Within scalar-relativistic r²SCAN, a free pair of neutral magnesium and calcium atoms (lowest electronic state obtained, classical binary collision, repulsive part of the potential only, energy in the centre-of-mass frame) (remark: not checked against measurements) is found to have a momentum-transfer cross section at 100 eV of 3.23 Å², a momentum-transfer cross section at 300 eV of 1.62 Å², a momentum-transfer cross section at 1000 eV of 0.722 Å² and a momentum-transfer cross section at 3000 eV of 0.305 Å².